Simulation summary

According to rev-vdW-DF2, CH on O/Rh(111) at an O precoverage of 7.9 atoms/nm² (1.01 nm² cell) (remark: the layer rearranges into a higher form than its reference, and a lower one may exist; the search may have missed a lower arrangement of the layer) has a closest C(ads)–Rh(surf) contact of 1.96 angstrom and a C–H bond distance in the adsorbate of 1.10 angstrom.

At the rev-vdW-DF2 level, HCN on the mixed aluminum/rhodium-terminated RhAl (110) surface shows a closest C(ads)–Rh(surf) contact of 2.18 angstrom, a closest C(ads)–Al(surf) contact of 2.40 angstrom, a closest N(ads)–Al(surf) contact of 1.90 angstrom, a closest N(ads)–Rh(surf) contact of 2.23 angstrom, a C–H bond distance in the adsorbate of 1.10 angstrom and a C–N bond distance in the adsorbate of 1.29 angstrom.